Simulation summary

rhombohedral Bi3Ag4GeTe8 [R-3m] was studied in r2SCAN+rVV10, where its absolute value of eQV_zz/h at the germanium nucleus equals 2.01 MHz and its Ge NQR frequency ν_NQR (highest line) equals 0.334 MHz.

Within r2SCAN+U, rhombohedral AcMo3B4O12 [R32] is found to have an E_form of -2.62 eV/atom.

Within DFT-r2SCAN, hexagonal TlPdDy [P-62m] is found to have an average QTAIM charge of Dy of 1.59 e, an average QTAIM charge of Pd of -1.10 e and an average QTAIM charge of Tl of -0.50 e.

Within DFT-r2SCAN, hexagonal Ga2Au7 [P-62m] is found to have an Au 5d contribution to N(EF) in states per eV per Au atom of 0.077, a Ga 4s contribution to N(EF) in states per eV per Ga atom of 0.12 and a Ga 4p contribution to N(EF) in states per eV per Ga atom of 0.33.

triclinic Ti6CCl12 [P1] was studied in r2SCAN+U, where its mean atomic volume equals 21.2 A^3/atom.

Within DFT-r2SCAN, tetragonal Al8PdSc2 [P4/mmm] is found to have a density of states at the Fermi energy of 0.29 per eV per atom.

Within DFT-r2SCAN, tetragonal Cu4CaSi3 [P4/mmm] is found to have a reflectance (λ = 450 nm) of 20 %, a reflectance (λ = 550 nm) of 55 %, a reflectance (λ = 633 nm) of 69 % and a reflectance (λ = 650 nm) of 71 %.

monoclinic ZnAu4Mg2 [C2/m] was studied in DFT-r2SCAN, where its mean Mg Bader volume equals 5.9 Å^3, its mean Au Bader volume equals 26.3 Å^3 and its mean Zn Bader volume equals 12.2 Å^3.

YSiSe3 [P21/c] was studied in DFT-r2SCAN, where its EFG Vzz (Y) equals -4.89 ×10²¹ V/m², its ηQ(Y) equals 0.79, its EFG Vzz (Si) equals -3.57 ×10²¹ V/m² and its ηQ(Si) equals 0.28.

orthorhombic WTa3Se2S6 [Imm2] was studied in r2SCAN+rVV10, where its mean Ta Bader volume equals 12.8 Å^3, its mean W Bader volume equals 13.6 Å^3, its mean Se Bader volume equals 25.0 Å^3 and its mean S Bader volume equals 22.6 Å^3.

Within DFT-r2SCAN, Ruddlesden–Popper Zr2Ba3O7 is found to have a me* (DOS) of 1.1 m_0, an effective density of states for electrons at T = 300 K of 3e+19 per cm³, a CB1–CB2 separation of 0.14 eV, a mh* of 3.7 m_0, a valence-band density-of-states effective mass of 7.0 m_0 and a VB effective density of states at 300 K of 4.6e+20 per cm³.

Within DFT-r2SCAN, Li2MgCdAs2 [P-4m2] is found to have an electron eff. mass (ab plane) of 0.13 m_0 and a c-axis electron effective mass of 0.19 m_0.

Within DFT-r2SCAN, rhombohedral CrSc6O12 [R-3] is found to have a mean atomic volume of 10.9 A^3/atom.

monoclinic SnTl2Cs2Br6 [C2/m] was studied in r2SCAN+rVV10 shifted to the HSE06 gap, where its optical absorption edge at 1 μm⁻¹ (direct transitions only) equals 3.29 eV, its theoretical absorption onset energy minus bandgap equals 0.05 eV, its optical absorption edge at 10 μm⁻¹ (direct transitions only) equals 3.62 eV, its optical absorption coefficient for vertical transitions at a wavelength of 589 nm equals 0.00 per μm and its limiting efficiency of a 0.5-micrometre-thick solar cell based on the direct absorption spectrum equals 2.2 %.

Within DFT-r2SCAN, Ti6CrRu5 [Immm] is found to have a density of states at the Fermi energy of 0.56 per eV per atom.

Within r2SCAN+rVV10, orthorhombic NpAuRbTe3 [Cmcm] is found to have a net spin moment of 0.00 μ_B/atom.

Within DFT-r2SCAN, orthorhombic FeZrHf2 [Cmcm] is found to have an average QTAIM charge of Hf of 0.60 e, an average QTAIM charge of Zr of 0.81 e and an average QTAIM charge of Fe of -2.00 e.

Within r2SCAN+rVV10, monoclinic La4Sb2PSe [P2/m] is found to have a density of states at the Fermi energy of 0.29 per eV per atom.

Within DFT-r2SCAN, monoclinic Cm3Si2S8I [C2/c] is found to have a Cm 6d orbital occupancy per atom of 1.8, a Cm 5f orbital occupancy per atom of 7.1, an ε_5f − E_VBM (Cm, occupied states) of -2.67 eV, a number of electrons in occupied 3p states per Si atom of 2.2, a number of electrons in occupied 3p states per S atom of 4.6 and a sulfur 3p band centre (filled states only, valence band top at zero) of -2.34 eV.

Within DFT-r2SCAN, orthorhombic Fe5WTa6 [Cmmm] is found to have an incompressibility of 204 GPa.

WIrP [Pnma] was studied in DFT-r2SCAN, where its average QTAIM charge of W equals 0.96 e, its average QTAIM charge of Ir equals -0.66 e and its average QTAIM charge of P equals -0.31 e.

Within DFT-r2SCAN, rhombohedral AuCo3Si6 [R-3m] is found to have an E_form of -0.31 eV/atom.

Within DFT-r2SCAN, hexagonal FeTiGe [P-62m] is found to have a number of electrons in occupied 4p states per Ge atom of 3.3 and an EF-referenced center of mass of the occupied Ge 4p partial DOS of -3.58 eV.

Hf2Ti2C3 [C2/m] was studied in DFT-r2SCAN, where its number of electrons in occupied 5d states per Hf atom equals 2.9, its number of electrons in occupied 3d states per Ti atom equals 2.7, its EF-referenced center of mass of the occupied Ti 3d partial DOS equals -2.44 eV, its number of electrons in occupied 2p states per C atom equals 3.4 and its EF-referenced center of mass of the occupied C 2p partial DOS equals -3.22 eV.

Within DFT-r2SCAN, Y4IrPd2 [R-3m] is found to have an average QTAIM charge of Y of 1.58 e, an average QTAIM charge of Ir of -2.22 e and an average QTAIM charge of Pd of -2.05 e.

tetragonal AgZr8 [I4/mmm] was studied in DFT-r2SCAN, where its average QTAIM charge of Zr equals 0.16 e and its average QTAIM charge of Ag equals -1.31 e.

monoclinic U2CdRb2Te6 [C2/m] was studied in r2SCAN+rVV10, where its E_hull equals 63 meV per atom, its cohesive energy (E_coh) equals 3.71 eV/atom, its density equals 5.85 g/cc and its formation energy per atom including spin-orbit coupling equals -0.982 eV/atom.

Within DFT-r2SCAN, tetragonal Al8Ni4Hf [I4/mmm] is found to have a density of states at the Fermi energy of 0.43 per eV per atom.

Within DFT-r2SCAN, hexagonal Al3Pd2Ac [P6/mmm] is found to have a reflectance (λ = 450 nm) of 49 %, a reflectance (λ = 550 nm) of 55 %, a reflectance (λ = 633 nm) of 59 % and a reflectance (λ = 650 nm) of 57 %.

Within r2SCAN+rVV10, monoclinic Ce2BaSi2S8 [Cc] is found to have a valence-band separation Ev1 − Ev2 within the VBM spin channel of 0.00 eV and an absolute energy difference between the majority- and minority-spin VBMs of 1.20 eV.

The Mössbauer signal from 119Sn nuclei in tetragonal Sn4InPd3Sr2 [P-4m2] was studied in DFT-r2SCAN, where its average isomer shift relative to CaSnO3 or SnO2 equals 1.88 mm/s.

tetragonal AlPd4Ca2Si3 [P-4m2] was studied in DFT-r2SCAN, where its E_form equals -0.80 eV/atom.